First-principles data

Calculations on ordered Si₀.₅Ge₀.₅ (P6̄m2, No. 187) (biaxial ε_∥ = +2.4%, (0001) plane) with DFT (PBE) yield a volume of 23.0 Å3/atom.
With PET-OMAD-S (machine-learned potential), we obtain for MgS (P6₃mc, No. 186) an elastic constant C44 of 15.33 GPa, a Poisson's ratio from the Hill-averaged bulk and shear moduli of 0.364, an aggregate compressional wave velocity V_P of 6.121 km s⁻¹, a transverse wave speed c_T in a polycrystalline solid of 2.830 km s⁻¹ and a θ_D from elastic constants of 336.0 K.
Calculations on sinoite (Si₂N₂O) with DFT (PBE) yield an E_f of -1.63 eV per atom. Experiment gives it a formation enthalpy of -887.5 kJ/mol, or -1.84 eV/atom (sinoite, 298.15 K).
With r2SCAN meta-GGA, we obtain for NaCl-type ScAs (biaxial ε_∥ = +1%, (001) plane) a density of states within about 0.2 eV of the Fermi energy of 0.107 states/eV per atom, a Drude ħω_p (rms average over x, y and z) of 2.482 eV, an ω_p (basal plane) of 2.455 eV, an ω_p ∥ c of 2.536 eV, a direction-averaged resistivity scaling figure of merit (ρ_0λ) of 56.25 10⁻¹⁶ Ω m² and an in-plane ρλ product of 57.31 10⁻¹⁶ Ω m².